monoclinic HfO<sub>2</sub>, Cu<sub>Hf</sub> defect, total magnetization (μB): 2 for q = -1, 1 for q = -2, metastable minimum for q = -1 | HISS (remark: such barriers missed their lab check, and real ones can be far lower) | classical activation energy for electron capture at charge -1, from the CC diagram: 1.72 eV | non-radiative electron-capture barrier by Marcus theory, starting from charge state -1: 1.76 eV